DFT results

Within HSE06, Mg4In3Cd [P4/mmm] (remark: doubtful: it includes the strain energy of another functional's geometry) is found to have an enthalpy of formation of -0.11 eV/atom.
trigonal Be₄Hg₂SeTe₅ [P3m1, #156] was studied in BEEF-vdW, where its enthalpy of formation equals -0.17 eV/atom.
MgPt5P [P4/mmm] was studied in r²SCAN, where its enthalpy of formation equals -0.64 eV/atom.
Eu4La4Sb3As [Amm2] was studied in r²SCAN, where its enthalpy of formation equals -1.09 eV/atom.
Within r²SCAN, rhombohedral ScKSSe [R3m, #160] is found to have an enthalpy of formation of -1.96 eV/atom.
Within BEEF-vdW, HfTaAl [P63/mmc] is found to have an enthalpy of formation of -0.24 eV/atom.
Within HSE06, monoclinic Al₆Ga₂N₄Sb₃As [Cm, #8] (remark: doubtful: it includes the strain energy of another functional's geometry) is found to have an enthalpy of formation of -0.37 eV/atom.
Within PET-MAD-S 1.6+D3(BJ) (machine-learned potential), monoclinic C₁₀H₁₀F₆IN₂P [C2/m, #12] is found to have an enthalpy of formation of -0.72 eV/atom.
Within GGA-PBEsol, tetragonal Cu₂FeAl₂ [I4/mmm, #139] is found to have an enthalpy of formation of -0.31 eV/atom.
tetragonal In₂Ir₂Fe₂TiZr [P4̄m2, #115] was studied in HSE06 (remark: doubtful: it includes the strain energy of another functional's geometry), where its enthalpy of formation equals -0.31 eV/atom.
Within LDA, tetragonal Zn₅Au₂Pd [I4/mmm, #139] (remark: doubtful: it includes the strain energy of another functional's geometry) is found to have an enthalpy of formation of -0.26 eV/atom.
tetragonal ZrPb₂O₂Se₂ [I4/mmm, #139] was studied in HSE06, where its enthalpy of formation equals -1.63 eV/atom.
Within r²SCAN, tetragonal ordered Mg₀.₂₅Zn₀.₇₅Ni [P4/mmm, #123] is found to have an enthalpy of formation of -0.22 eV/atom.
rhombohedral Al₂NiTi₂ [R3m, #160] was studied in RPA@PBEsol (remark: doubtful: it includes the strain energy of another functional's geometry), where its enthalpy of formation equals -0.13 eV/atom.
tetragonal CuLuP₂ [P4/nmm, #129] was studied in GGA-PBEsol, where its enthalpy of formation equals -0.92 eV/atom.
Sc5Ag4Al [P4/mmm] was studied in r2SCAN+D3(BJ), where its enthalpy of formation equals -0.33 eV/atom.
Within HSE06, tetragonal Al₂Cu₂PtIrNi₂ [P4̄m2, #115] (remark: doubtful: it includes the strain energy of another functional's geometry) is found to have an enthalpy of formation of -0.44 eV/atom.
Within rev-vdW-DF2, trigonal NbHf₄Se₅Te₅ [P3m1, #156] is found to have an enthalpy of formation of -0.97 eV/atom.
Sr2AlSbO6 [Fm-3m] was studied in MS2 (remark: doubtful: it includes the strain energy of another functional's geometry), where its enthalpy of formation equals -2.63 eV/atom.
cubic H₈P₂ClF [F4̄3m, #216] was studied in r²SCAN, where its enthalpy of formation equals -0.36 eV/atom.
Within r²SCAN, trigonal PtCoF₆ [P3̄1c, #163] is found to have an enthalpy of formation of -1.83 eV/atom.
rhombohedral RuCr₃Ta₂ [R3̄m, #166] was studied in RPA@PBEsol (remark: doubtful: it includes the strain energy of another functional's geometry), where its enthalpy of formation equals -0.13 eV/atom.
Within GGA-PBEsol, rhombohedral PdNiMg₂O₆ [R3, #146] is found to have an enthalpy of formation of -1.48 eV/atom.
Within PET-OMAD-S (machine-learned potential), triclinic Ag₂MgGeTe₄ [P1, #1] is found to have an enthalpy of formation of -0.20 eV/atom.
HfTi3O8 [Immm] was studied in r²SCAN, where its enthalpy of formation equals -3.41 eV/atom.
Within RPA@r2SCAN, orthorhombic SnHgS₂ [Amm2, #38] is found to have an enthalpy of formation of -0.24 eV/atom.
Within HSE06, La3CuSiS7 [P63] is found to have an enthalpy of formation of -1.86 eV/atom.
monoclinic Cu₂MgSiSSe₃ [Cm, #8] was studied in GGA-PBEsol, where its enthalpy of formation equals -0.57 eV/atom.
tetragonal HgBeSiSe₄ [I4̄, #82] was studied in r²SCAN, where its enthalpy of formation equals -0.54 eV/atom.
Within GGA-PBEsol, tetragonal PbAgSeF [P4/nmm, #129] is found to have an enthalpy of formation of -1.04 eV/atom.
Within GGA-PBEsol, trigonal Cd₆Na₃Rb₃AsP₅ [P31m, #157] is found to have an enthalpy of formation of -0.30 eV/atom.
rhombohedral Ag₃Na₂RbP₂ [R3̄m, #166] was studied in GGA-PBEsol, where its enthalpy of formation equals -0.29 eV/atom.